DFT results

r²SCAN run on amorphous In-Ga-Zn-O (In:Ga:Zn = 4:1:1), Zn atom (bonded to 4 O at 1.93 to 2.11 Å), non-defective cell, melt-quench realization 4 (remark: such values missed their lab check; a learned potential made the glass) finished: quadrupole coupling C_Q of ⁶⁷Zn = -20.3 MHz, field-gradient asymmetry η = 0.74